Calculated properties

LC-ωPBE-D3(BJ)/SMD//B3LYP-D4 gives Si-Si cleavage by HF₂⁻(aq) in SiGe modeled as the Si(OH)₃-Si(SiH₃)(GeH₃)₂ cluster (3 additional explicit water molecules, 1 M etchant, associative mechanism) (remark: this method missed its lab check) a Gibbs energy of the product complex relative to the separated reactants (25 °C) of -80.1 kJ/mol. ωB97M-V/SMD//B3LYP-D4 gives acidic Si–O hydrolysis (cluster: SiH(GeH₃)₂-OH, model for: SiGe, etchant: aq. H₃O⁺) (3 additional explicit water molecules, 1 M etchant, associative mechanism) (remark: this method missed its lab check; a structure keeps a stray imaginary mode; probably too high, as the hydronium must stay beside the bond) a Gibbs energy of the product complex relative to the separated reactants (25 °C) of 28.0 kJ/mol. PBE0-D3(BJ)/SMD//B3LYP-D4 predicts that Si-Si scission by F⁻(aq) (Si model cluster: Si(SiH₃)F₂-SiH₃) (2 additional explicit water molecules, 1 M etchant, associative mechanism) (remark: this method missed its lab check) has a Gibbs energy of the product complex relative to the separated reactants (25 °C) of -116.0 kJ/mol. r2SCAN-D4/SMD//B3LYP-D4 gives Si-Si scission by F⁻(aq) (Si model cluster: Si(OH)₃-SiH(SiH₃)₂) (3 additional explicit water molecules, 1 M etchant, associative mechanism) (remark: this method missed its lab check) a Gibbs energy of the product complex relative to the separated reactants (25 °C) of -73.1 kJ/mol. LC-ωPBE-D3(BJ)/SMD//B3LYP-D4 predicts that the aqueous cleavage of the Si-Ge bond of SiF3-Ge(SiH3)3 (a cluster model of SiGe) by HF2⁻ (3 further explicit waters, etchant at 1 mol/L, associative path) (remark: this method missed its lab check) has a Gibbs energy of the product complex relative to the separated reactants (25 °C) of -115.1 kJ/mol. PBE0-D3(BJ)/SMD//B3LYP-D4 gives W–O bond cleavage in WO₂(OH)-OWO₂OH (WO₃ cluster model) by acetic acid in aqueous solution (plus 3 explicit H2O, etchant conc. 1 M, route beginning with attachment of the incoming group to the metal) (remark: this method missed its lab check; includes the metal's uptake of water; the metal may hold too few waters; forms with a further bridge, which can be much lower, were left out) a Gibbs energy of the product complex relative to the separated reactants (25 °C) of -3.6 kJ/mol. r2SCAN-D4/SMD//B3LYP-D4 gives aqueous-phase scission of the silicon–germanium bond in Si(OH)F₂-GeH₃ (a molecular model for SiGe) by the OH⁻ ion (3 additional explicit water molecules, 1 M etchant, associative mechanism) (remark: this method missed its lab check) a Gibbs energy of the product complex relative to the separated reactants (25 °C) of -142.8 kJ/mol. r2SCAN-D4/SMD//B3LYP-D4 predicts that the aqueous cleavage of the Si-O bond of Si(OH)2-O in the ring Si(OH)2O(Si(OH)2O)3 (a cluster model of SiO2) by water (helped by H3PO4) (3 further explicit waters, etchant at 1 mol/L, associative path) (remark: this method missed its lab check) has a Gibbs energy of the product complex relative to the separated reactants (25 °C) of 2.1 kJ/mol. PBE0-D3(BJ)/SMD//B3LYP-D4 gives the aqueous oxidation of the Si-Ge bond of SiH(OH)2-GeH3 (a cluster model of SiGe) by H2O2 with HF (3 further explicit waters, etchant at 1 mol/L, its parts already together, multistep oxidation) (remark: this method missed its lab check) a Gibbs energy of the product complex relative to the separated reactants (25 °C) of -452.0 kJ/mol. ωB97M-V/SMD//B3LYP-D4 predicts that H₃PO₄-assisted hydrolysis of the Ge–Ge bond in the germanium cluster model Ge(GeH₃)₃-GeH₃ in aqueous solution (adduct-free direct pathway, 1 M etchant, 3 added explicit waters) (remark: this method missed its lab check; a structure keeps a stray imaginary mode) has a Gibbs energy of the product complex relative to the separated reactants (25 °C) of 58.2 kJ/mol. LC-ωPBE-D3(BJ)/SMD//B3LYP-D4 predicts that Si-Si cleavage by OH⁻(aq) in silicon modeled as the Si(OH)₃-Si(OH)₃ cluster (3 additional explicit water molecules, 1 M etchant, associative mechanism) (remark: this method missed its lab check) has a Gibbs energy of the product complex relative to the separated reactants (25 °C) of -142.0 kJ/mol. ωB97M-V/SMD//B3LYP-D4 gives aqueous-phase scission of the tin–oxygen bond in Sn(OH)₃-OSn(OH)₃ (a molecular model for SnO₂) by the OH⁻ ion (hydrolysis reaction, 6 additional explicit waters, etchant concentration 1 mol/L) (remark: this method missed its lab check; includes the metal's uptake of water; the metal may hold too few waters; forms with a further bridge, which can be much lower, were left out) a Gibbs energy of the product complex relative to the separated reactants (25 °C) of -151.4 kJ/mol. LC-ωPBE-D3(BJ)/SMD//B3LYP-D4 predicts that OH⁻-induced Si–Si cleavage of Si(SiH₃)(OH)₂-SiH₃ in water (cluster model for Si) (cluster-continuum, 1 added explicit waters, etchant at 1 M, addition–elimination via an adduct) (remark: this method missed its lab check; with so few waters the separated reactants lie too high, so the etchant seems too reactive) has a Gibbs energy of the product complex relative to the separated reactants (25 °C) of -126.3 kJ/mol. ωB97M-V/SMD//B3LYP-D4 predicts that the aqueous cleavage of the Ge-Ge bond of Ge(OGeH3)3-GeH3 (a cluster model of germanium under its native oxide) by F⁻ (3 additional explicit water molecules, 1 M etchant, associative mechanism) (remark: this method missed its lab check) has a Gibbs energy of the product complex relative to the separated reactants (25 °C) of 15.9 kJ/mol. ωB97M-V/SMD//B3LYP-D4 predicts that Si–N bond cleavage in Si(CH₃)(NH₂)₂-NHSiH₃ (SiCN cluster model) by HF₂⁻ and NH₄⁺ in aqueous solution (1 M pre-complexed etchant, +3 explicit H2O, associative route) (remark: this method missed its lab check) has a Gibbs energy of the product complex relative to the separated reactants (25 °C) of -43.2 kJ/mol. ωB97M-V/SMD//B3LYP-D4 gives Si-Si cleavage by OH⁻(aq) in silicon modeled as the SiH₃-SiH₃ cluster (6 additional explicit water molecules, 1 M etchant, associative mechanism) (remark: this method missed its lab check) a Gibbs energy of the product complex relative to the separated reactants (25 °C) of -82.6 kJ/mol.